Computed values

DFT-r2SCAN predicts that Pd3Cu2Ag (space group P4/mmm) has a plasma energy ħω_p along a of 6.4 eV and a plasma frequency ω_p along c of 5.5 eV.
DFT-r2SCAN gives HfZnGaAl (space group Pmmm) an unscreened plasma energy ħω_pl of 6.0 eV, a root mean square electron velocity on the Fermi surface of 1.01 ×10⁶ m/s, a ħω_ln of 19 meV, an Allen–Dynes root-mean-square phonon frequency ω_2 of 22 meV, an electron-phonon coupling constant λ times mean square phonon energy of 110 meV² and a phonon energy ħω where cumulative λ(ω) reaches λ/2 of 19 meV.